DFT results

[GGA-PBE] B33 HfNi, (001) slab, film thickness 4.1 Å: calculated band gap = 0.00 eV